Computed values

formula  system  method  remark  segregation energy from the same sort of site in bulk CoSi2 (negative if bound) (most stable site) [eV]
Ti_Si substitutional defect at the Σ3 (112)/[1-10] symmetric tilt GB in fluorite CoSi2  solute coverage 0.96 atoms/nm²  PBEsol  not checked against measurements  -0.63